Calculations on ZnMg₁₆Ba₂ (space group No. 160) with DFT-r2SCAN yield a Drude plasma energy ħΩ_p of 3.09 eV, an RMS Fermi velocity of 4.20 ×10⁵ m/s, a ρ0 × λ of 23.5 ×10⁻¹⁶ Ω m², a smallest principal plasma frequency of 2.90 eV, a plasma frequency along the direction where it is highest of 3.44 eV and a product of resistivity and electron mean free path along the most favourable axis of 19.3 ×10⁻¹⁶ Ω m².